OH/H-terminated GaAs(110) (OH on every top Ga, H on every top As), etch step *Ga + *OH + HCl(g) + H2O(g) → *Ga-Cl + H2O(g) + H2O(g) (HCl turning OH into H2O, with H2O as the proton's relay), 1.35 nm² cell | ωB97M-V//r2SCAN+rVV10 (remark: not checked against measurements; a higher saddle may lie on the way; a lower path may exist; the saddle covers only a later part of the step; the saddle covers only part of the step; the saddle may be that of another motion; the surface is metastable, as it has a lower form) | energy barrier of the back reaction from the adsorbed products 0.72 eV
a (001) superlattice of perovskite BaTiO3 and BaSnO3, 3 and 1 cation planes in turn, stress-free, space group Amm2, pseudocubic axes a ≤ b | DFT-PBEsol (remark: the same calculation in PBEsol on the r2SCAN+rVV10 structure missed its lab check) | a-axis high-frequency permittivity ε∞ 5.37 | electronic dielectric constant ε∞ along b 5.37 | cc component of the high-frequency dielectric tensor ε∞ 5.68
S-for-Al substitution at the Al3Sc(111)‖w-AlN(000-1) (N-terminated) coincidence interface, one solute atom per 1.16 nm², matched at 4:13 surface cells, rotated by 13.9°, AlN strained by 3.2% and 3.2% | DFT-PBEsol (remark: not checked against measurements; an idealized interface, with no sites tried inside the AlN; the solute relaxes over 1 Å off that site) | min E_seg vs. substitutional solute in bulk Al3Sc (E_seg < 0: segregation favored) -1.72 eV
AlN, C(N)–B(Al) center, charge +2, spin 1/2, about Cs symmetry | DD-PBE0 on HSE06 geometries | total spin population on the Al atoms 0.14 electrons | total spin population on the B atoms 0.00 electrons | total spin population on the C atoms 0.63 electrons | total spin population on the N atoms 0.23 electrons
gaseous MoCp(OMe)2, name: (cyclopentadienyl)dimethoxomolybdenum | binary-encounter-Bethe (BEB) theory on G0W0 levels//ωB97X-D3(BJ) (remark: not checked against measurements) | electron-impact ionization rate constant (Maxwellian EEDF, Te = 2 eV) 2.3e-15 m³/s | electron-impact ionization rate constant (Maxwellian EEDF, Te = 3 eV) 1.1e-14 m³/s | electron-impact ionization rate constant (Maxwellian EEDF, Te = 5 eV) 5.2e-14 m³/s | electron-impact ionization rate constant (Maxwellian EEDF, Te = 10 eV) 2.2e-13 m³/s
In-Ga-Zn oxide (amorphous, 2:1:2 metal atomic ratio), O atom (bonded to 2 In and 1 Zn; 3.35 Å from the defect) at interstitial H (charge -1; as H on metal; nearest metals Zn at 1.7 Å, Zn at 1.8 Å, In at 3.0 Å, Ga at 3.0 Å and In at 3.2 Å) | DFT-r2SCAN (remark: such values missed their lab check; a learned potential made the glass; usually not the lowest form at this charge) | ¹⁷O quadrupolar coupling constant C_Q 5.02 MHz | electric field gradient asymmetry parameter 0.45
[NiF4(H2O)2]− in water, octahedral, doublet | B3LYP-D4/C-PCM with no outer waters | highest harmonic vibrational frequency 3817 cm-1
IrO2 in P4_2/mnm, Ta in solid solution, rich limits set by the pure elements or spontaneous vacancies, ignoring other compounds | DFT-r2SCAN (remark: this method missed its lab check; this route is in doubt) | equilibrium Ea for Ir-vacancy-assisted diffusion from the ground-state site, Ir-rich 8.38 eV | equilibrium Ea for Ir-vacancy-assisted diffusion from the ground-state site, O-rich 5.52 eV
a 2-atom Ir cluster on bare InP(110), lowest form found, including any reaction with the surface | r2SCAN+rVV10 (remark: this method missed its lab check; an atom lies within the surface; it reacts with the surface, and a lower structure may well be missing) | average adatom–adatom binding energy per atom of the cluster, isolated-adatom reference (positive = attractive) 0.41 eV
adsorbed 6-atom Co cluster on hydroxylated monoclinic-phase HfO2(-111) carrying 2.3 terminal and 2.3 bridging OH per nm², lowest form found, unreacted with the surface | DFT-PBEsol (remark: the same calculation in r2SCAN+rVV10 missed its lab check; rests on an intact structure that is metastable against reacting with the surface) | average adatom–adatom binding energy per atom of the cluster, isolated-adatom reference (positive = attractive) 0.93 eV | dissociation energy for loss of one atom as an isolated adatom 1.00 eV | formation energy per atom relative to the bulk metal 2.02 eV | average binding energy per atom of the supported cluster, free-atom reference (positive = bound) 3.80 eV | binding energy relative to separate adsorbed clusters of 4 and 2 atoms (positive if bound) 1.99 eV | binding energy relative to separate adsorbed clusters of 3 and 3 atoms (positive if bound) 1.90 eV
alpha-Al2O3, Zn(Al)–N(O) center, charge -1, spin 1/2, about C1 symmetry | DFT-HSE06 | total spin population on the Al atoms 0.01 electrons | total spin population on the N atoms 0.80 electrons | total spin population on the O atoms 0.15 electrons | total spin population on the Zn atoms 0.04 electrons
clean (100) surface of TiN, C atom (bonded to 2 H, N and C; C-N 1.45 Å, C-C 1.53 Å) of intact adsorbed Hf(NEtMe)4, coverage 0.56 per nm² | r2SCAN ΔSCF on r2SCAN+rVV10 geometries (remark: not checked against measurements; the hole is probably overscreened in this small cell; a charge-transfer final state, so the main line may lie higher) | core-level C 1s binding-energy shift (relative to C bonded to 2 H, N and C in gaseous Hf(NEtMe)4, after adding the adsorbate-free surface's work function) -1.11 eV | final-state (screening) part of the C 1s shift (relative to C bonded to 2 H, N and C in gaseous Hf(NEtMe)4, after adding the adsorbate-free surface's work function) -1.25 eV
zinc-blende CdS in F-43m, interstitial Ag, with the pure elements as reservoirs | DFT-HSE06 (remark: a lower state may be missing; not checked against measurements) | formation energy ΔEf with the Fermi level at the center of the bandgap 0.67 eV | stable charge state q at midgap EF 1 e | ΔEf(q = +1) with the Fermi energy at the VBM -0.38 eV
H_i in a-In-Ta-O (In:Ta = 5:1), Fermi level at the conduction band minimum, against ½H2 | DD-PBE0 (remark: a learned potential made the glass; not checked against measurements; single trapped electrons weren't searched, and may be lower in hybrids) | standard deviation of the formation energy over sites, charge state +1 0.22 eV | width (standard deviation) of the distribution of formation energies over sites for charge -1 (hydride centers only at -1) 0.33 eV
a-Al2O3/a-In3GaZn2O8 stack, O atom (bonded to 3 Al at 1.77 to 1.81 Å; 2.7 Å from the defect's centre; 1.1 Å into the amorphous Al2O3 from the interface) at an O vacancy (charge +2; 1.1 Å into the amorphous In3GaZn2O8 from the interface) in a stack | r2SCAN ΔSCF on HSE06 geometries (remark: atoms' shifts narrowly missed their lab check; one small model of the interface; includes a wider rearrangement of the stack) | O 1s core-level shift (CLS) referenced to the same atom in the defect-free cell 0.85 eV
bare Pt(111), ordered monolayer of the phosphonic acid C12H24F3O3P (R-PO(OH)2 → RPO3H* + ½ H2, R = 12,12,12-trifluorododecyl), 4.28 molecules per nm², 2 per cell | optB88-vdW on rev-vdW-DF2 geometries (remark: this kind of calculation missed its lab check; such changes were mostly too negative; noisy by about 0.05 eV) | coating-induced work function change -0.16 eV
amorphous In-Ga-Zn oxide (In:Ga:Zn = 4:2:3), In atom (bonded to 5 O; 3.97 Å from the defect) at an O vacancy holding two H (charge 0; as two H on metals; the missing O was bonded to 1 In, 1 Ga and 2 Zn; nearest metals Ga at 1.6 Å, Zn at 1.9 Å, In at 2.5 Å, Zn at 2.7 Å and Zn at 3.4 Å) | HSE06 on r2SCAN geometries (remark: such values missed their lab check, which had only other elements; a learned potential made the glass) | ¹¹⁵In quadrupolar coupling constant C_Q -214 MHz
reaction Rh(MeCp)(chd)(g) + 11/2 O3(g) → Rh(s) + C6H6(g) + 6 CO2(g) + 9/2 H2O(g), chd: 1,3-cyclohexadiene | optB88-vdW//rev-vdW-DF2 (remark: this method missed its lab check, putting depositions too far uphill) | ΔE_elec of reaction -42.44 eV | Gibbs free energy of reaction at 200 °C and 1 bar partial pressure of each gas -45.59 eV | Gibbs free energy of reaction at 300 °C and 1 bar partial pressure of each gas -46.29 eV | Gibbs free energy of reaction at 400 °C and 1 bar partial pressure of each gas -46.98 eV
hydrogen-passivated Si0.5Ge0.5(100)-2×1 surface with a single H bonded to every dimer atom, etch step (*Si)SiH3 → *SiH + SiH2(g) (SiH2 leaving; once the site has reacted with 2 H2), at the Si that starts bonded to H at 1.48, H at 1.48, H at 1.49 and Si at 2.35 Å, whose 1.48 Å bond breaks, whose 2.35 Å bond breaks, 1.22 nm² cell | r2SCAN+rVV10 (remark: its k-points omit Γ, so the gap may be too wide; one random arrangement of the alloy) | pre-reaction highest occupied energy level of the slab with respect to vacuum -5.10 eV | E_LUMO − E_vac of the slab before reaction -3.30 eV
reaction CN* → C* + N* on Si-terminated HfSi(210) (axes b < c < a) | optB88-vdW//rev-vdW-DF2 (remark: not checked against measurements; the surface itself rearranges) | reaction energy relative to isolated adsorbed species, without coadsorbate interactions -0.35 eV
the reaction CNH2* → NH2* + C* on Co/Si-terminated CoSi2(110) | harmonic transition-state theory on optB88-vdW//rev-vdW-DF2 (remark: the same calculation in rev-vdW-DF2 missed its lab check on barriers) | log10(kf/s⁻¹) at 200 °C -3.2 | log10(kf/s⁻¹) at 300 °C -0.4 | log10(kf/s⁻¹) at 400 °C 1.5 | log10 kb (s⁻¹ per site, unit coverages) at 300 °C -3.2
gas-phase reaction [Ga(SiH3)3]2 → 2 Ga(SiH3)3 | a collision-limit estimate on ωB97M(2)//PBE0-D3(BJ) (remark: not checked against measurements) | upper limit of log10 k∞ (k∞ in s⁻¹) at 200 °C 9.5 | upper limit of log10 k∞ (k∞ in s⁻¹) at 300 °C 11.2 | upper limit of log10 k∞ (k∞ in s⁻¹) at 400 °C 12.4
adsorbate-free Co (0001) facet, Cl atom (bonded to 3 Co of the surface; one of 3 alike) of the adsorbed product of the step MoCl3* → MoCl2* + Cl* (earlier: MoCl5 dissociates at its bond to Cl, then the fragment gives Cl to the face), coverage 1.19 per nm² | RPBE ΔSCF on r2SCAN+rVV10 geometries (remark: not checked against measurements; the product may have lower forms) | ΔBE(Cl 2p3/2) vs. Cl bonded to H in HCl(g) (adsorbate-free surface work function Φ added) -4.00 eV
diamond (C), V(C)–Sn(C) center, charge 0, spin 1, about D3d symmetry, nucleus: C with 3 C at 1.51 Å and 1 Sn at 2.09 Å, with the most spin, mean of 6 alike | PBEsol on HSE06 geometries | carbon-13 contact hyperfine coupling 29.9 MHz | axial component b of the carbon-13 hyperfine tensor (A∥ = a + 2b) 12.8 MHz | N↑ − N↓ in the atom's Voronoi cell 0.217 electrons